Compound	Space group	Case	Method	Remark	Result	expt.
Pd$_2$Ti	I4/mmm	external pressure of 15 GPa	WC	-	N(E) within ~0.2 eV of E$_F$ 0.656 states/eV per atom; average v$_F$ 3.447 10⁵ m/s	-
Mo$_2$WS$_6$	P$\bar{6}$m2	-	BEEF-vdW	-	E$_f$ -0.9 eV per atom	-
Ga$_4$Ni$_2$HfLu	Amm2	-	HSE06	-	N(E) within ~0.2 eV of E$_F$ 0.165 states/eV per atom	-
PtRu$_2$Zr$_3$	P4/mmm	-	r²SCAN	-	a-axis length 3.249 Å; lattice parameter c 10.11 Å; mass per unit volume 10.44 g/cm3; mean NN distance 2.836 Å; shortest Pt–X distance (X in the first shell) 2.896 Å; first-shell Pt bond distance (max.) 3.403 Å	-
CuEuAs	P4/nmm	-	SevenNet-0 (machine-learned potential)	-	E$_f$ -0.8 eV per atom	-
ThBi	R-3m	-2% uniaxial strain along [0001]	OFR2	-	cell volume per atom 30 Å³/atom	-
Sr4BaS5	I4/m	-	TPSS	-	computed E$_g$^dir 2.603 eV	-
PtPdNi5	Imm2	-	OFR2	-	net magnetic moment μ 0.6 μB per atom	-
Sn$_4$Pb$_2$Se$_5$Te	P3m1	-	HSEsol	-	computed energy gap 0.3 eV	-
BaSiP$_2$O$_8$	C2/m	-2.4% isotropic strain within the (001) plane	MACE-MPA-0 (machine-learned potential)	-	energy relative to the unstrained structure 12.28 meV/atom; half-trace of the in-plane stress tensor (compression negative) -6.505 GPa	-
C$_2$H$_7$N$_3$O$_2$	P$\bar{1}$	external pressure of 4 GPa	MS1	-	conduction-band effective mass 3.00 m_e	-
ZnGeP2	R3m	-	HSE06	doubtful: it includes the strain energy of another functional's geometry	E$_f$ -0.2 eV per atom	ZnGeP2 (I-42d): formation enthalpy -96.7 kJ/mol
AlIn$_2$BSb$_4$	Amm2	-	TPSS	-	N(E) within ~0.2 eV of E$_F$ 0.065 states/eV per atom	-
CrCu$_2$Cl$_6$	R3	-	LDA	-	net magnetic moment μ 0.2 μB per atom	-
AlSc2InN4	P2/m	-	PBEsol	-	elastic-constant Debye temperature T$_D$ 724.5 K	-
V7Ag	I4/mmm	-	MACE-MPA-0 (machine-learned potential)	-	softest optical mode frequency at q = 0 (negative if unstable) 105.9 cm-1	-
Pb$_5$Y$_4$Ge	C2/m	-	r²SCAN	-	N(E) within ~0.2 eV of E$_F$ 0.450 states/eV per atom	-
ZnCa$_2$O$_3$	P$\bar{3}$m1	-	SevenNet-0+D3(BJ) (machine-learned potential)	-	bulk elastic modulus 126 GPa	-
Hg$_2$Mg$_2$S$_3$Te	R3m	-	MACE-MPA-0+D3(BJ) (machine-learned potential)	-	E$_f$ -0.6 eV per atom	-
Ni$_2$PtFeCo$_2$	P4mm	-	PBEsol+SOC	-	N(E) within ~0.2 eV of E$_F$ 1.233 states/eV per atom; maximum atom-resolved spin moment 2.656 μ_B; largest orbital moment magnitude on any atom 0.093 μ_B	-
Ag$_4$Au$_3$Mg$_2$	C2/m	external pressure of 10 GPa	r²SCAN	-	N(E) within ~0.2 eV of E$_F$ 0.220 states/eV per atom	-
Pb$_2$LiRbS$_3$	Cm	-	HSE06	-	cell volume per atom 33 Å³/atom	-
Pb$_4$CdZn$_2$STe$_6$	Cm	-	HSE06	-	computed energy gap 1.3 eV	-
GdScSi	I4/mmm	+3% biaxial strain in the (001) plane	PBEsol	-	net magnetic moment μ 2.6 μB per atom	-